First-principles data

DFT-PBEsol predicts that the solute In on the (110) surface of Mo [Im-3m] (unreconstructed, with the step along [1-11], on the vicinal (5 4 -1) surface with terraces 11.5 Å wide, one In per 8.1 Å of step, with In attached to the step as an adatom) (remark: converged only to about 0.04 eV) has a change in the work function from the clean surface's of 0.02 eV.
DFT-PBEsol predicts that the solute Al on the (111) surface of Cu [Fm-3m] (unreconstructed, with the B step (close-packed, with a triangular microfacet), on the vicinal (332) surface with terraces 11.7 Å wide, one Al per 7.6 Å of step, with Al as an adatom on the terrace, in an hcp hollow) (remark: converged only to about 0.04 eV) has a change in the work function from the clean surface's of -0.26 eV.
DFT-PBEsol gives the solute element Si at the (0001)-oriented free surface of Ru [#194] ((01-19) vicinal slab, no reconstruction, alternating A/B steps, avg. terrace width 10.5 Å, step type: B (close-packed, triangular microfacet), 1 Si per 8.1 Å of step, site: step-edge Ru (substitutional)) (remark: converged only to about 0.04 eV) a change in the work function from the clean surface's of 0.01 eV.